Computed values

Q: What does PBEsol give for O at a vacancy of Os near Os on Al's site in Os2Al3 (I4/mmm, no. 139) (replacing one 2a Al atom) (remark: not checked against measurements; it's magnetic in only some functionals)?
A: The formation energy relative to that of interstitial O next to a vacancy of Al, vacancy on the 2an Al site is -2.66 eV.